First-principles data

We ran r2SCAN+rVV10 on (ClO2)SbF6 (space group Cmm2) and found that its net spin moment is 0.00 μB/atom. We ran PBEsol on antiperovskite Sc3SnC and found that its ρ_ph(300 K) along the most conductive axis is 23.15 μΩ-cm, its electrical resistivity anisotropy ratio (max/min) is 1.00, its electron-phonon resistivity at 77 K in the Ziman approximation is 2.05 μΩ-cm, its relative temperature coefficient of the electron-phonon resistivity, d(ln ρ)/dT, at 300 K is 0.41 % per K, its Drude relaxation time at 300 K is 23.5 fs and its Drude plasma frequency ω_p from PBEsol is 3.00 eV. We ran r2SCAN on AgRhS2 (space group R-3m) and found that its cell volume per atom is 19.3 Å3/atom. When Li2ZnI4 (space group Pmn21) is calculated with r2SCAN+rVV10, the maximum electromechanical coupling coefficient k_t² is 1.4 %, the largest d_33 over all crystal orientations is 7.6 pC/N, the highest longitudinal piezoelectric stress constant is 0.13 C/m2, the largest transverse piezoelectric stress coefficient e31,f of a film clamped in plane is 0.14 C/m2, the piezoelectric voltage coefficient g_33 along the direction of its maximum is 154.0 mV m/N and the (e31,f²/ε)_max is 0.4 GPa.